crystal  case  functional  remark  result
the aqueous equilibrium [Au(H2O)2]⁺ + CH2N5⁻ ⇌ [Au(CH2N5)(H2O)] + H2O  ligand, in any protonation state: 5-aminotetrazolate  PBE0-D3(BJ)/SMD//B3LYP-D4 with 12 explicit outer waters  the same calculation in ωB97M-V/SMD missed its lab check; the method's mean absolute error on like measurements is 2.2 log units  binding constant expressed as log10 K at 25 °C 14.2
aqueous equilibrium [Cd(H2O)7]²⁺ + C2H4O7P2⁴⁻ ⇌ [Cd(C2H4O7P2)(H2O)4]²⁻ + 3 H2O  ligand, in any protonation state: 1-hydroxyethane-1,1-diphosphonate  PBE0-D3(BJ)/SMD//B3LYP-D4 with 12 explicit outer waters  the same calculation in ωB97M-V/SMD missed its lab check; the method's mean absolute error on like measurements is 2.2 log units  binding constant expressed as log10 K at 25 °C 15.8
aqueous equilibrium [AgI(H2O)] + I⁻ ⇌ [AgI2(H2O)]⁻  -  ωB97M-V/SMD//B3LYP-D4 with 12 explicit outer waters  this method missed its lab check; the method's mean absolute error on like measurements is 1.8 log units  binding constant expressed as log10 K at 25 °C 6.0; Δ$_r$G° at 25 °C -34.1 kJ/mol
the aqueous equilibrium [Sn(NH3)3(H2O)2]²⁺ + NH3 ⇌ [Sn(NH3)4]²⁺ + 2 H2O  -  r2SCAN-D4/SMD//B3LYP-D4 with 12 explicit outer waters  the same calculation in ωB97M-V/SMD missed its lab check; the method's mean absolute error on like measurements is 1.9 log units  binding constant expressed as log10 K at 25 °C -0.4
displacement of 2 H$_2$O from aqueous [Ru(H$_2$O)$_6$]³⁺ by one C$_2$H$_6$O$_7$P$_2$²⁻ ion to form [Ru(C$_2$H$_6$O$_7$P$_2$)(H$_2$O)$_4$]⁺  ligand, in any protonation state: 1-hydroxyethane-1,1-diphosphonate  ωB97M-V/C-PCM//B3LYP-D4 with no outer waters  the same calculation in ωB97M-V/SMD missed its lab check  binding constant expressed as log10 K at 25 °C 42.8
[Co(H$_2$O)$_6$]^2+ + NH$_2$OH <=> [Co(NH$_2$OH)(H$_2$O)$_5$]^2+ + H$_2$O (aqueous)  ligand, in any protonation state: hydroxylamine  LC-ωPBE-D3(BJ)/SMD//B3LYP-D4 with no outer waters  the same calculation in ωB97M-V/SMD missed its lab check; the method's mean absolute error on like measurements is 8.8 log units  binding constant expressed as log10 K at 25 °C 1.7
[In(H$_2$O)$_6$]^3+ + HO$_2$^- <=> [In(HO$_2$)(H$_2$O)$_5$]^2+ + H$_2$O (aqueous)  ligand, in any protonation state: peroxide  LC-ωPBE-D3(BJ)/SMD//B3LYP-D4 with no outer waters  the same calculation in ωB97M-V/SMD missed its lab check; the method's mean absolute error on like measurements is 8.8 log units  binding constant expressed as log10 K at 25 °C 17.0
aqueous-phase ligand exchange [Pd(H$_2$O)$_4$]²⁺ + SO$_4$²⁻ → [Pd(SO$_4$)(H$_2$O)$_3$] + H$_2$O  ligand, in any protonation state: sulfate  PBE0-D3(BJ)/SMD//B3LYP-D4 with no outer waters  the same calculation in ωB97M-V/SMD missed its lab check; the method's mean absolute error on like measurements is 8.8 log units  binding constant expressed as log10 K at 25 °C 17.0
the aqueous equilibrium [Sr(H2O)9]²⁺ + H3SiO4⁻ ⇌ [Sr(H3SiO4)(H2O)6]⁺ + 3 H2O  ligand, in any protonation state: silicate  ωB97M-V/SMD//B3LYP-D4 with no outer waters  this method missed its lab check; the method's mean absolute error on like measurements is 8.1 log units  binding constant expressed as log10 K at 25 °C 4.9; Δ$_r$G° at 25 °C -28.1 kJ/mol
[Ga(H$_2$O)$_6$]³⁺(aq) + C$_4$H$_4$O$_4$²⁻(aq) ⇌ [Ga(C$_4$H$_4$O$_4$)(H$_2$O)$_5$]⁺(aq) + H$_2$O  ligand, in any protonation state: succinate  PBE0-D3(BJ)/SMD//B3LYP-D4 with no outer waters  the same calculation in ωB97M-V/SMD missed its lab check; the method's mean absolute error on like measurements is 8.8 log units  binding constant expressed as log10 K at 25 °C 23.3
conversion of aqueous [Cd(H$_2$O)$_7$]²⁺ to [Cd(H$_3$SiO$_4$)(H$_2$O)$_5$]⁺ with uptake of one H$_3$SiO$_4$⁻ and loss of 2 H$_2$O  ligand, in any protonation state: silicate  ωB97M-V/SMD//B3LYP-D4 with 12 explicit outer waters  this method missed its lab check; the method's mean absolute error on like measurements is 1.8 log units  binding constant expressed as log10 K at 25 °C 3.0; Δ$_r$G° at 25 °C -17.3 kJ/mol
reaction [In(HO$_2$)(H$_2$O)$_5$]²⁺ + HO$_2$⁻ ⇌ [In(HO$_2$)$_2$(H$_2$O)$_4$]⁺ + H$_2$O in aqueous solution  ligand, in any protonation state: peroxide  PBE0-D3(BJ)/SMD//B3LYP-D4 with 12 explicit outer waters  the same calculation in ωB97M-V/SMD missed its lab check; the method's mean absolute error on like measurements is 2.2 log units; a structure keeps a stray imaginary mode  binding constant expressed as log10 K at 25 °C 1.8
[Au(H$_2$O)$_4$]³⁺(aq) + C$_3$H$_4$N$_2$(aq) ⇌ [Au(C$_3$H$_4$N$_2$)(H$_2$O)$_3$]³⁺(aq) + H$_2$O  ligand, in any protonation state: pyrazole  r2SCAN-D4/SMD//B3LYP-D4 with no outer waters  the same calculation in ωB97M-V/SMD missed its lab check; the method's mean absolute error on like measurements is 8.8 log units  binding constant expressed as log10 K at 25 °C 16.0
[Fe(H$_2$O)$_6$]^3+ + H$_2$PO$_2$^- <=> [Fe(H$_2$PO$_2$)(H$_2$O)$_5$]^2+ + H$_2$O (aqueous)  ligand, in any protonation state: hypophosphite  PBE0-D3(BJ)/SMD//B3LYP-D4 with 12 explicit outer waters  the same calculation in ωB97M-V/SMD missed its lab check; the method's mean absolute error on like measurements is 2.2 log units  binding constant expressed as log10 K at 25 °C 3.7
solution-phase equilibrium C$_2$O$_4$²⁻ + [Fe(H$_2$O)$_6$]²⁺ ⇌ [Fe(C$_2$O$_4$)(H$_2$O)$_4$]⁰ + 2 H$_2$O (solvent: water)  ligand, in any protonation state: oxalate  ωB97M-V/SMD//B3LYP-D4 with 12 explicit outer waters  this method missed its lab check; the method's mean absolute error on like measurements is 1.8 log units  binding constant expressed as log10 K at 25 °C 6.3; Δ$_r$G° at 25 °C -35.8 kJ/mol
aqueous equilibrium [Au(SO3)(H2O)]⁻ + SO3²⁻ ⇌ [Au(SO3)2]³⁻ + H2O  ligand, in any protonation state: sulfite  LC-ωPBE-D3(BJ)/SMD//B3LYP-D4 with no outer waters  the same calculation in ωB97M-V/SMD missed its lab check; the method's mean absolute error on like measurements is 8.8 log units  binding constant expressed as log10 K at 25 °C 17.9
the aqueous equilibrium [Cr(H2O)6]³⁺ + H3SiO4⁻ ⇌ [Cr(H3SiO4)(H2O)5]²⁺ + H2O  ligand, in any protonation state: silicate  ωB97M-V/SMD//B3LYP-D4 with 12 explicit outer waters  this method missed its lab check; the method's mean absolute error on like measurements is 1.8 log units  binding constant expressed as log10 K at 25 °C 6.4; Δ$_r$G° at 25 °C -36.6 kJ/mol
reaction [Cu(H$_2$O)$_6$]²⁺ + CH$_2$N$_5$⁻ ⇌ [Cu(CH$_2$N$_5$)(H$_2$O)$_5$]⁺ + H$_2$O in aqueous solution  ligand, in any protonation state: 5-aminotetrazolate  ωB97M-V/SMD//B3LYP-D4 with 12 explicit outer waters  this method missed its lab check; the method's mean absolute error on like measurements is 1.8 log units; a structure keeps a stray imaginary mode  binding constant expressed as log10 K at 25 °C 5.7; Δ$_r$G° at 25 °C -32.5 kJ/mol
[Ru(C$_2$H$_7$NO)(H$_2$O)$_4$]³⁺(aq) + C$_2$H$_7$NO(aq) ⇌ [Ru(C$_2$H$_7$NO)$_2$(H$_2$O)$_2$]³⁺(aq) + 2 H$_2$O  ligand, in any protonation state: ethanolamine  ωB97M-V/SMD//B3LYP-D4 with no outer waters  this method missed its lab check; the method's mean absolute error on like measurements is 8.1 log units  binding constant expressed as log10 K at 25 °C 13.8; Δ$_r$G° at 25 °C -78.5 kJ/mol
ligand substitution [Ru(H$_2$O)$_6$]³⁺ + C$_6$H$_{12}$NO$_4$⁻ → [Ru(C$_6$H$_{12}$NO$_4$)(H$_2$O)$_2$]²⁺ + 4 H$_2$O in water  ligand, in any protonation state: bicinate  ωB97M-V/SMD//B3LYP-D4 with 12 explicit outer waters  this method missed its lab check; the method's mean absolute error on like measurements is 1.8 log units  binding constant expressed as log10 K at 25 °C 17.1; Δ$_r$G° at 25 °C -97.8 kJ/mol
aqueous equilibrium [Ni(H2O)6]²⁺ + C10H12N2O8⁴⁻ ⇌ [Ni(C10H12N2O8)(H2O)]²⁻ + 5 H2O  ligand, in any protonation state: ethylenediaminetetraacetate  LC-ωPBE-D3(BJ)/SMD//B3LYP-D4 with no outer waters  the same calculation in ωB97M-V/SMD missed its lab check; the method's mean absolute error on like measurements is 8.8 log units; a species may have a lower form  binding constant expressed as log10 K at 25 °C 49.3
the aqueous equilibrium [Mg(H2O)6]²⁺ + Cl⁻ ⇌ [MgCl(H2O)5]⁺ + H2O  -  LC-ωPBE-D3(BJ)/SMD//B3LYP-D4 with no outer waters  the same calculation in ωB97M-V/SMD missed its lab check; the method's mean absolute error on like measurements is 8.8 log units  binding constant expressed as log10 K at 25 °C 5.3
the aqueous equilibrium [Mn(H2O)6]²⁺ + C2H3N3 ⇌ [Mn(C2H3N3)(H2O)5]²⁺ + H2O  ligand, in any protonation state: 1,2,4-triazole  PBE0-D3(BJ)/SMD//B3LYP-D4 with 12 explicit outer waters  the same calculation in ωB97M-V/SMD missed its lab check; the method's mean absolute error on like measurements is 2.2 log units  binding constant expressed as log10 K at 25 °C 2.7
aqueous equilibrium [YF4(H2O)3]⁻ + F⁻ ⇌ [YF5(H2O)]²⁻ + 2 H2O  -  PBE0-D3(BJ)/SMD//B3LYP-D4 with 12 explicit outer waters  the same calculation in ωB97M-V/SMD missed its lab check; the method's mean absolute error on like measurements is 2.2 log units  binding constant expressed as log10 K at 25 °C -1.1